Calculated properties

HSE06 on r²SCAN geometries gives an H atom (of a hydroxyl; nearest O at 0.967 and 2.50 Å; its O has Zn at 2.05 Å (which has 4 O), In at 2.12 Å (5 O)) at interstitial H (charge +1; as a hydroxyl; nearest metals In at 2.5 Å, Zn at 2.6 Å, Zn at 2.8 Å, Ga at 2.9 Å and Zn at 3.2 Å) in a-InGaZnO4 (low density, 5.53 g/cc) (remark: such values missed their lab check, which had only other elements; a learned potential made the glass) a quadrupole coupling C_Q of ²H of 0.305 MHz and a field-gradient asymmetry η of 0.04.
LAK on r²SCAN geometries predicts that an H atom (neighbours Zn at 1.59 Å (which has 4 O); nearest O at 2.61 and 2.66 Å) at interstitial H (charge -1; as H on metal; nearest metals Zn at 1.6 Å, Ga at 2.6 Å, Zn at 2.6 Å, Zn at 3.0 Å and Ga at 3.1 Å) in amorphous Ga-Zn-O with Ga:Zn = 1:1 (remark: such values missed their lab check, which had only other elements; a learned potential made the glass; usually not the lowest form at this charge) has a quadrupole coupling C_Q of ²H of 0.065 MHz and a field-gradient asymmetry η of 0.04.
LAK on r²SCAN geometries predicts that an H atom (of a hydroxyl; nearest O at 0.977 and 1.86 Å; its O has Zn at 1.89 Å (which has 4 O), Zn at 1.93 Å (4 O)) at interstitial H (charge +1; as a hydroxyl; nearest metals Zn at 2.4 Å, Zn at 2.5 Å, Zn at 2.6 Å, In at 2.8 Å and In at 3.6 Å) in non-crystalline In–Ga–Zn oxide with [In]:[Ga]:[Zn] = 4:2:3 (remark: such values missed their lab check, which had only other elements; a learned potential made the glass; includes a lasting rearrangement of the glass) has a quadrupole coupling C_Q of ²H of 0.252 MHz and a field-gradient asymmetry η of 0.08.
LAK on r²SCAN geometries gives an H atom (of a hydroxyl; nearest O at 0.967 and 2.44 Å; its O has Zn at 2.01 Å (which has 4 O), In at 2.22 Å (6 O), In at 2.37 Å (7 O)) at interstitial H (charge +1; as a hydroxyl; nearest metals Zn at 2.3 Å, In at 2.6 Å, In at 2.7 Å, In at 2.9 Å and In at 2.9 Å) in amorphous In-Ga-Zn oxide (In:Ga:Zn = 2:1:1) (remark: such values missed their lab check, which had only other elements; a learned potential made the glass) a quadrupole coupling C_Q of ²H of 0.300 MHz and a field-gradient asymmetry η of 0.03.
r²SCAN gives an H atom (neighbours Zn at 1.79 Å (which has 4 O), In at 1.83 Å (5 O); nearest O at 2.50 and 2.64 Å) at interstitial H (charge -1; as H on metal; nearest metals Zn at 1.8 Å, In at 1.8 Å, Zn at 3.0 Å, Ga at 3.0 Å and In at 3.0 Å) in amorphous In-Ga-Zn oxide (In:Ga:Zn = 2:1:2) (remark: such values missed their lab check, which had only other elements; a learned potential made the glass; usually not the lowest form at this charge; includes a lasting rearrangement of the glass) a quadrupole coupling C_Q of ²H of 0.072 MHz and a field-gradient asymmetry η of 0.07.
r²SCAN predicts that an H atom (neighbours Ga at 1.64 Å (which has 3 O), In at 2.25 Å (5 O); nearest O at 2.69 and 2.70 Å) at an O vacancy holding one H (charge -1; as H on metal; the missing O was bonded to 3 In and 1 Ga; nearest metals Ga at 1.6 Å, In at 2.3 Å, In at 2.6 Å, In at 3.0 Å and In at 3.6 Å) in amorphous In-Ga-O with In:Ga = 3:1 (remark: such values missed their lab check, which had only other elements; a learned potential made the glass; it may ionize in a larger cell; metals trap two of the electrons, and in HSE06 such forms are almost never as stable as charge +1) has a quadrupole coupling C_Q of ²H of 0.058 MHz and a field-gradient asymmetry η of 0.34.